{"compound": "gallium antimonide (GaSb)", "space_group": "F-43m, no. 216", "system": "constrained to the InSb lattice", "method": "r2SCAN", "remark": "doubtful", "polycrystalline Poisson's ratio ν (Hill average)": 0.015, "experiment": "unstrained GaSb (sphalerite, F-43m): Poisson's ratio = 0.3"}
{"compound": "calcium platinum oxide (CaPtO3)", "space_group": "Cmcm, no. 63", "system": "+2.25% shear, axes [100] and [010]", "method": "TASK", "me* [m_e]": 1.19}